At the DFT-HSE06 level, AuCuV$_{10}$ in #12 shows a calculated band gap of 0.00 eV.
At the DFT-HSE06 level, a (110)-oriented surface of Cu$_{2}$V in #139 (8.8 Å film) shows a calculated band gap of 0.00 eV.